Calculated properties

When a Ga atom (bonded to 4 O; 3.47 Å from the defect) at interstitial H (charge +1; as a hydroxyl; nearest metals Zn at 2.4 Å, Ga at 2.5 Å, Ga at 2.6 Å, In at 2.8 Å and In at 3.0 Å) in InGaZnO₄ (amorphous, low density, 4.75 g/cm³) is calculated with DFT-r2SCAN (remark: not checked against measurements; a learned potential made the glass; includes a lasting rearrangement of the glass; without the cell's charged background, about 0.2 eV higher per unit of positive charge; with the core hole its sign may differ), the initial-state Ga 1s binding-energy shift (relative to its element's mean in the defect-free film) is 0.11 eV and the initial-state Ga 1s binding-energy shift (relative to the same atom without the defect) is 0.13 eV.